DFT results

When the (51-1) surface of AcPt2Si2 (C2/m) is calculated with r2SCAN meta-GGA, the γ_surf is 1.13 J/m^2.
We ran r2SCAN meta-GGA on pyrochlore Lu2Pt2O7 and found that its net magnetization is 0.00 Bohr magnetons per atom.